Simulation summary

crystal & case & method & remark & result \\
\hline
bare Si(100), with buckled dimers (p(2×2)) & surface Si atom (bonded to 3 Si, and to P of the adsorbate; 0.5 Å below the adsorbate-free surface's top heavy atom) beside intact adsorbed PCl3, coverage 0.85 per nm² & PBEsol ΔSCF on r2SCAN+rVV10 geometries & its lab check passed, but had no case like this; at best metastable, as a reacted form is lower & Si 2p3/2 XPS binding energy referred to the vacuum level of the surface before adsorption and calibrated to a single measured peak 104.90 eV; ΔBE(Si 2p3/2) vs. the substrate peak 0.56 eV \\
clean Si-Co-Si trilayer-terminated CoSi$_2$(111) & surface Si atom (bonded to 4 Co and 2 Si, and to C of the adsorbate; 1.0 Å below the adsorbate-free surface's top heavy atom) beside reacted CF (split into C (on Si) and F (on Si)), coverage 0.91 per nm² & PBEsol ΔSCF on r2SCAN+rVV10 geometries & its lab check passed, but had no case like this; other products may be lower & silicon 2p3/2 electron binding energy below the Fermi level after calibration against a single experimental peak 99.85 eV; ΔBE(Si 2p3/2) vs. the substrate peak 0.27 eV \\
dried amorphous SiO$_2$ surface with strained, exposed Si and a free OH density of 1.4 nm⁻² & surface Si atom (bonded to 4 O, and to O of the adsorbate; 1.0 Å below the adsorbate-free surface's top heavy atom; one of 2 alike) beside intact adsorbed Si(nPr)(OMe)3, coverage 0.69 per nm² & HSE06 ΔSCF on r2SCAN+rVV10 geometries & its lab check passed, but had no case like this; one small patch, and a learned potential made the glass; the surface is metastable, as it has a lower form & Si 2p3/2 XPS binding energy referred to the vacuum level of the surface before adsorption and calibrated to a single measured peak 109.48 eV; ΔBE(Si 2p3/2) vs. the substrate peak 0.63 eV \\
clean NiSi(010) (Pnma setting, b the shortest axis) & surface Si atom (bonded to 4 Ni and Si, and to N of the adsorbate; 0.2 Å above the adsorbate-free surface's top heavy atom) beside intact adsorbed NH2, coverage 0.89 per nm² & r2SCAN ΔSCF on r2SCAN+rVV10 geometries & its lab check passed, but had no case like this; the thin slab distorts; the surface is metastable, as it has a lower form & silicon 2p3/2 electron binding energy below the Fermi level after calibration against a single experimental peak 99.62 eV; ΔBE(Si 2p3/2) vs. the substrate peak 0.05 eV; Si 2p3/2 CLS in the initial-state approximation, relative to the substrate peak -0.18 eV; ΔBE_final(Si 2p3/2) vs. substrate peak 0.23 eV \\
β-Si3N4(0001) with 6.0 NH2 and 6.0 NH per nm² & surface Si atom (bonded to 3 N, and to F of the adsorbate; 1.4 Å below the adsorbate-free surface's top heavy atom) beside reacted XeF2 (split into Xe (with no bond to the surface), F (with no bond to the surface) and F (on Si)), coverage 0.67 per nm² & PBEsol ΔSCF on r2SCAN+rVV10 geometries & its lab check passed, but had no case like this; other products may be lower & Si 2p3/2 XPS binding energy referred to the vacuum level of the surface before adsorption and calibrated to a single measured peak 105.39 eV; ΔBE(Si 2p3/2) vs. the substrate peak 0.84 eV \\